Calculated properties

Q: What does PBEsol give for polar orthorhombic (Pca21) HfO2 with Ca on 3.12% of the cation sites and compensating vacancies on 1.56% of the O sites ((111) film at +2% biaxial strain, one quasi-random Hf31CaO63 cell, uniform polarization reversal with the polar and spacer layers swapping roles) (remark: not checked against measurements; another path to the same state is lower)?
A: The switching barrier is 65.6 meV per formula unit.

Task: estimate the LAK on r2SCAN geometries result for an O atom (bonded to 1 In, 2 Ga and 1 Zn at 1.94 to 2.26 Å) in amorphous InGaZnO4 (cooled at 270 K/ps) (defect-free, quenched sample 4) (remark: such values missed their lab check; a learned potential made the glass).
Answer: quadrupole coupling C_Q of ¹⁷O -1.93 MHz

Q: What does r²SCAN give for a Zn atom (bonded to 4 O; to 3 O without the defect; 3.00 Å from the defect) at an O vacancy (charge +2; the missing O was bonded to 1 Ga and 2 Zn; nearest metals Ga at 1.8 Å, Zn at 2.6 Å, Zn at 3.0 Å, Zn at 3.3 Å and Zn at 3.5 Å) in amorphous 1:3:6 indium-gallium-zinc oxide (remark: such values missed their lab check; a learned potential made the glass; includes a lasting rearrangement of the glass)?
A: The quadrupole coupling C_Q of ⁶⁷Zn is 20.8 MHz and the field-gradient asymmetry η is 0.79.

Task: estimate the PBEsol result for the Σ9 (221)[1-10] symmetric tilt grain boundary in bcc W (remark: the same calculation in r2SCAN missed its lab check).
Answer: grain boundary energy 2.772 J/m²

Task: estimate the ωB97X-D3(BJ) result for gaseous Te(CF3)Cl⁻ (doublet, anion of: chloro(trifluoromethyl)tellurium).
Answer: Hirshfeld charge on the Te atom -0.13 e, Hirshfeld charge on the trifluoromethyl ligand -0.33 e, Hirshfeld charge on the Cl atom -0.54 e, Hirshfeld spin population on the Te atom 0.68, Hirshfeld spin population on the trifluoromethyl ligand 0.10 and Hirshfeld spin population on the Cl atom 0.22

Task: estimate the PBEsol at r2SCAN's lattice result for Mg on Si's site in diamond cubic Si (Fd-3m) (charge +1, Td symmetry).
Answer: mean distance from Mg to 4 Si neighbours (for the defect's Mg, 64-site cell, one k-point) 2.603 Å

Q: What does r2SCAN on r2SCAN+rVV10 geometries give for the reaction Si-N + HF → Si-F + H-N of one molecule with one Si-N bond in a-SiBCN (8 at.% H, Si28B24N54C8H10 supercell) (for one representative 1.78 Å Si–N bond, attacked Si coordinated by 4 N, leaving N by 3 Si, at 111° and 122° to the breaking bond) (remark: the same calculation in r2SCAN+rVV10 missed its lab check on reaction energies; the glass is a bond-switching model; this glass's gap and easiest reactions may be those of defects)?
A: The reaction energy (from the free gas and the empty glass, negative if favourable) is -0.65 eV.

Q: What does r2SCAN+SOC give for Nb5Si3B (P6_3/mcm, hexagonal) (r2SCAN lattice parameters and atomic positions)?
A: The ballistic conductance per area (across the (0001) plane) is 0.478 ×10¹⁵ S/m², the ballistic conductance per area (across the (10-10) plane) is 0.421 ×10¹⁵ S/m², the ballistic conductance per area (across the (11-20) plane) is 0.421 ×10¹⁵ S/m² and the ballistic conductance per area (across the (10-11) plane) is 0.456 ×10¹⁵ S/m².